InGaZnO4 (amorphous), O atom (bonded to 3 In; 3.42 Å from the defect) at an O vacancy (charge +2; the missing O was bonded to 2 In and 1 Ga; nearest metals Ga at 2.1 Å, In at 2.5 Å, In at 2.5 Å, Ga at 2.6 Å and Ga at 3.3 Å) / DFT-r2SCAN (remark: not checked against measurements; a learned potential made the glass; without the cell's charged background, about 0.2 eV higher per unit of positive charge; with the core hole its sign may differ) / initial-state ΔBE(O 1s) vs. the O mean in the defect-free film: -0.23 eV / change in the atom's initial-state O 1s binding energy on introducing the defect: 0.19 eV
amorphous ternary oxide containing gallium and zinc in a mole ratio of 1 to 2, O atom (bonded to 1 Ga and 3 Zn; to 4 Zn without the defect; 2.72 Å from the defect) at interstitial H (charge -1; as H on metal; nearest metals Zn at 1.6 Å, Zn at 1.8 Å, Zn at 2.8 Å, Zn at 3.2 Å and Ga at 3.3 Å) / DFT-r2SCAN (remark: not checked against measurements; a learned potential made the glass; usually not the lowest form at this charge; includes a lasting rearrangement of the glass; without the cell's charged background, about 0.2 eV higher per unit of positive charge; with the core hole its sign may differ) / initial-state ΔBE(O 1s) vs. the O mean in the defect-free film: -0.21 eV / change in the atom's initial-state O 1s binding energy on introducing the defect: -0.25 eV
amorphous In-Ga-Zn-O (In:Ga:Zn = 1:3:2), O atom (bonded to 1 In and 2 Ga; 3.71 Å from the defect) at interstitial H (charge -1; as H on metal; nearest metals Zn at 1.6 Å, Ga at 2.2 Å, Zn at 2.7 Å, Ga at 2.9 Å and In at 3.0 Å) / DFT-r2SCAN (remark: not checked against measurements; a learned potential made the glass; usually not the lowest form at this charge; without the cell's charged background, about 0.2 eV higher per unit of positive charge; with the core hole its sign may differ) / initial-state ΔBE(O 1s) vs. the O mean in the defect-free film: 0.22 eV / change in the atom's initial-state O 1s binding energy on introducing the defect: 0.10 eV
amorphous ternary oxide containing indium and gallium in a mole ratio of 3 to 1, O atom (bonded to 3 In; 3.06 Å from the defect) at interstitial H (charge -1; as H on metal; nearest metals In at 1.8 Å, In at 1.9 Å, Ga at 2.8 Å, Ga at 3.0 Å and Ga at 3.7 Å) / DFT-r2SCAN (remark: not checked against measurements; a learned potential made the glass; usually not the lowest form at this charge; without the cell's charged background, about 0.2 eV higher per unit of positive charge; with the core hole its sign may differ) / initial-state ΔBE(O 1s) vs. the O mean in the defect-free film: -0.47 eV / change in the atom's initial-state O 1s binding energy on introducing the defect: -0.20 eV
amorphous In-Ga-Zn oxide (In:Ga:Zn = 3:1:2), O atom (bonded to 2 In and 2 Zn; 3.06 Å from the defect) at an O vacancy holding one H (charge +1; as H on metal; the missing O was bonded to 3 In and 1 Ga; nearest metals In at 2.0 Å, In at 2.2 Å, In at 2.3 Å, Ga at 2.8 Å and Zn at 3.2 Å) / DFT-r2SCAN (remark: not checked against measurements; a learned potential made the glass; without the cell's charged background, about 0.2 eV higher per unit of positive charge; with the core hole its sign may differ) / initial-state ΔBE(O 1s) vs. the O mean in the defect-free film: 0.54 eV / change in the atom's initial-state O 1s binding energy on introducing the defect: 0.02 eV
amorphous In-Ga-Zn-O (In:Ga:Zn = 3:1:1), O atom (bonded to 3 In and 1 Ga; 3.93 Å from the defect) at an O vacancy holding one H (charge -1; as H on metal; the missing O was bonded to 2 In and 2 Zn; nearest metals Ga at 1.6 Å, In at 1.6 Å, Zn at 2.1 Å, Ga at 3.2 Å and Zn at 3.4 Å) / DFT-r2SCAN (remark: not checked against measurements; a learned potential made the glass; it may ionize in a larger cell; metals trap two of the electrons, and in HSE06 such forms are almost never as stable as charge +1; without the cell's charged background, about 0.2 eV higher per unit of positive charge; with the core hole its sign may differ) / initial-state ΔBE(O 1s) vs. the O mean in the defect-free film: 0.23 eV / change in the atom's initial-state O 1s binding energy on introducing the defect: -0.01 eV
amorphous ternary oxide containing indium and zinc in a mole ratio of 1 to 3, O atom (bonded to 1 In and 3 Zn; 3.78 Å from the defect) at an O vacancy holding one H (charge -1; as H on metal; the missing O was bonded to 1 In and 3 Zn; nearest metals Zn at 1.5 Å, Zn at 1.8 Å, In at 2.0 Å, Zn at 2.5 Å and Zn at 3.1 Å) / DFT-r2SCAN (remark: not checked against measurements; a learned potential made the glass; it may ionize in a larger cell; metals trap two of the electrons, and in HSE06 such forms are almost never as stable as charge +1; without the cell's charged background, about 0.2 eV higher per unit of positive charge; with the core hole its sign may differ) / initial-state ΔBE(O 1s) vs. the O mean in the defect-free film: -0.03 eV / change in the atom's initial-state O 1s binding energy on introducing the defect: 0.01 eV
amorphous In-Ga-Zn oxide (In:Ga:Zn = 2:1:2), O atom (bonded to 2 Ga and 1 Zn; 3.03 Å from the defect) at an O vacancy (charge +2; the missing O was bonded to 1 Ga and 3 Zn; nearest metals Ga at 1.8 Å, Zn at 2.0 Å, Zn at 2.2 Å, Zn at 2.7 Å and In at 3.6 Å) / DFT-r2SCAN (remark: not checked against measurements; a learned potential made the glass; without the cell's charged background, about 0.2 eV higher per unit of positive charge; with the core hole its sign may differ) / initial-state ΔBE(O 1s) vs. the O mean in the defect-free film: -0.05 eV / change in the atom's initial-state O 1s binding energy on introducing the defect: 0.04 eV